According to r2SCAN shifted to the HSE06 gap, Fr2RbScF6 [Fm-3m] has an optical absorption edge at 10 μm⁻¹ (direct transitions only) of 9.18 eV, an α_dir(589 nm) of 0.00 per μm and an ideal solar cell efficiency for a 0.5 μm thick absorber with direct absorption only of 0.0 %.
At the r2SCAN shifted to the HSE06 gap level, LiTaO3 [P213] shows an optical absorption edge at 10 μm⁻¹ (direct transitions only) of 5.42 eV, an α_dir(589 nm) of 0.00 per μm and an ideal solar cell efficiency for a 0.5 μm thick absorber with direct absorption only of 0.0 %.
At the r2SCAN shifted to the HSE06 gap level, K2HoNpO6 [Fm-3m] shows an optical absorption edge at 10 μm⁻¹ (direct transitions only) of 3.99 eV, an α_dir(589 nm) of 0.00 per μm and an ideal solar cell efficiency for a 0.5 μm thick absorber with direct absorption only of 0.2 %.
According to r2SCAN shifted to the HSE06 gap, magnesium tungsten oxide (Mg3WO6) [Pa-3] has an optical absorption edge at 10 μm⁻¹ (direct transitions only) of 5.43 eV, an α_dir(589 nm) of 0.00 per μm and an ideal solar cell efficiency for a 0.5 μm thick absorber with direct absorption only of 0.0 %.
According to r2SCAN shifted to the HSE06 gap, cubic SrZrO3 [Pm-3m] has an optical absorption edge at 10 μm⁻¹ (direct transitions only) of 5.83 eV, an α_dir(589 nm) of 0.00 per μm and an ideal solar cell efficiency for a 0.5 μm thick absorber with direct absorption only of 0.0 %.
At the r2SCAN shifted to the HSE06 gap level, SrCaHfSnO6 [F-43m] shows an optical absorption edge at 10 μm⁻¹ (direct transitions only) of 6.49 eV, an α_dir(589 nm) of 0.00 per μm and an ideal solar cell efficiency for a 0.5 μm thick absorber with direct absorption only of 0.0 %.
According to r2SCAN+U shifted to the HSE06 gap, potassium europium manganese oxide (KEuMnO3) [Cmcm] has an optical absorption edge at 10 μm⁻¹ (direct transitions only) of 1.74 eV and an ideal solar cell efficiency for a 0.5 μm thick absorber with direct absorption only of 25.6 %.
According to r2SCAN shifted to the HSE06 gap, cubic Ba2BiSbO6 has an optical absorption edge at 10 μm⁻¹ (direct transitions only) of 4.02 eV, an α_dir(589 nm) of 0.00 per μm and an ideal solar cell efficiency for a 0.5 μm thick absorber with direct absorption only of 0.0 %.
According to r2SCAN shifted to the HSE06 gap, neodymium platinum oxide (Nd2Pt2O7) [Fd-3m] has an optical absorption edge at 10 μm⁻¹ (direct transitions only) of 4.13 eV, an α_dir(589 nm) of 0.00 per μm and an ideal solar cell efficiency for a 0.5 μm thick absorber with direct absorption only of 2.1 %.
At the r2SCAN shifted to the HSE06 gap level, Ge(SeO3)2 [Pa-3] shows an optical absorption edge at 10 μm⁻¹ (direct transitions only) of 6.49 eV, an α_dir(589 nm) of 0.00 per μm and an ideal solar cell efficiency for a 0.5 μm thick absorber with direct absorption only of 0.0 %.
At the r2SCAN+rVV10 shifted to the HSE06 gap level, cesium lead zinc chloride (Cs2PbZnCl6) [Fm-3m] shows an optical absorption edge at 10 μm⁻¹ (direct transitions only) of 4.38 eV, an α_dir(589 nm) of 0.00 per μm and an ideal solar cell efficiency for a 0.5 μm thick absorber with direct absorption only of 0.0 %.
At the r2SCAN shifted to the HSE06 gap level, magnesium titanium oxide (Mg6TiO8) [Fm-3m] shows an optical absorption edge at 10 μm⁻¹ (direct transitions only) of 5.54 eV, an α_dir(589 nm) of 0.00 per μm and an ideal solar cell efficiency for a 0.5 μm thick absorber with direct absorption only of 0.0 %.
According to r2SCAN shifted to the HSE06 gap with spin–orbit coupling, potassium barium iridium hydride (KBaIrH6) [F-43m] has an optical absorption edge at 10 μm⁻¹ (direct transitions only) of 5.32 eV, an α_dir(589 nm) of 0.00 per μm and an ideal solar cell efficiency for a 0.5 μm thick absorber with direct absorption only of 0.0 %.
According to r2SCAN shifted to the HSE06 gap, rock-salt LiBr has an optical absorption edge at 10 μm⁻¹ (direct transitions only) of 6.89 eV, an α_dir(589 nm) of 0.00 per μm and an ideal solar cell efficiency for a 0.5 μm thick absorber with direct absorption only of 0.0 %.
At the r2SCAN shifted to the HSE06 gap level, sodium mercury fluoride (Na6HgF8) [Fm-3m] shows an optical absorption edge at 10 μm⁻¹ (direct transitions only) of 6.87 eV, an α_dir(589 nm) of 0.00 per μm and an ideal solar cell efficiency for a 0.5 μm thick absorber with direct absorption only of 0.0 %.
According to r2SCAN shifted to the HSE06 gap with spin–orbit coupling, rubidium barium uranium oxide (Rb4BaU3O12) [Im-3m] has an optical absorption edge at 10 μm⁻¹ (direct transitions only) of 4.07 eV, an α_dir(589 nm) of 0.00 per μm and an ideal solar cell efficiency for a 0.5 μm thick absorber with direct absorption only of 1.2 %.